HSE06 ΔSCF on r²SCAN+rVV10 geometries run on α-cristobalite SiO2 (101) with silanol number αOH = 4.9 nm⁻² (single silanols), W atom (in Cl3HW; bonded to H and 3 Cl, and to 2 O of the surface) of the adsorbed product of the step O-WCl4* + AlHMe2 → O-WHCl3* + AlMe2Cl (earlier: WCl5 binds at O-H and loses Cl as HCl), 0.61 nm⁻² coverage (remark: its lab check passed, but had no case like this; its calibration, in a metal, may not carry over; the product may have lower forms; less sure, as electrons probably drifted into a level that the hole pulls down; about the mean of a spin-split line; less sure for a transition metal in a compound) finished: W 4f7/2 binding energy (referenced to the vacuum level of the adsorbate-free surface, calibrated to one measured line) = 40.82 eV
HSE06 ΔSCF on r²SCAN+rVV10 geometries run on hydroxylated (-111) surface of monoclinic HfO2 with 2.3 terminal and 2.3 bridging OH groups per nm², W atom (in Cl4W; bonded to 4 Cl, and to 2 O of the surface) of the adsorbed product of the step O-H* + WCl5 → O-WCl4* + HCl, 0.76 nm⁻² coverage (remark: its lab check passed, but had no case like this; its calibration, in a metal, may not carry over; the product may have lower forms; about the mean of a spin-split line; less sure for a transition metal in a compound) finished: W 4f7/2 binding energy (referenced to the vacuum level of the adsorbate-free surface, calibrated to one measured line) = 39.84 eV
r²SCAN ΔSCF on r²SCAN+rVV10 geometries run on pristine tungsten (110) substrate, surface W atom (bonded to 10 W, and to 2 C and Mg of the adsorbate; 0.2 Å above the adsorbate-free surface's top heavy atom; one of 2 alike) beside intact adsorbed MgCp2, 0.88 nm⁻² coverage (remark: its lab check passed, but had no case like this; partly dissociated, with a bond stretched by over 18%) finished: BE(W 4f7/2) relative to the Fermi edge with single-line experimental calibration = 31.29 eV, W 4f7/2 binding energy shift relative to the substrate peak = -0.10 eV, initial-state W 4f7/2 chemical shift referenced to the substrate signal = 0.05 eV, core-hole screening contribution to the W 4f7/2 BE shift relative to the substrate signal = -0.15 eV
PBEsol ΔSCF on r²SCAN+rVV10 geometries run on clean wurtzite ZnO(10-10), W atom (in F5W; bonded to 5 F, and to O of the surface) of the adsorbed product of the step WF6 → WF5* + F*, 0.75 nm⁻² coverage (remark: its lab check passed, but had no case like this; its calibration, in a metal, may not carry over; the product may have lower forms; less sure, as electrons probably drifted into a level that the hole pulls down; functionals disagree widely; less sure for a transition metal in a compound) finished: W 4f7/2 binding energy (referenced to the vacuum level of the adsorbate-free surface, calibrated to one measured line) = 41.24 eV